Within PBEsol ΔSCF on HSE06 geometries, a Si atom (bonded to 1 H at 1.43 Å and 3 O at 1.61 to 1.63 Å; bonded to the added H; 1.5 Å into the amorphous SiO2 from the interface) at interstitial H (charge -1; 2.4 Å into the amorphous SiO2 from the interface) in a stack of nitrided SiO$_{2}$/4H-SiC(11-20) (remark: atoms' shifts narrowly missed their lab check; one small model of the interface; the frozen core made Si's shifts 12% too large in test molecules; includes this model's interface dipole) is found to have a Si 2p core-level shift (CLS) referenced to the average binding energy inside the 4H-SiC with the defect absent of 1.24 eV, an initial-state Si 2p CLS vs. the mean line of the defect-free 4H-SiC interior of 0.08 eV and a final-state contribution to the Si 2p core-level shift relative to the mean line inside defect-free 4H-SiC of 1.16 eV.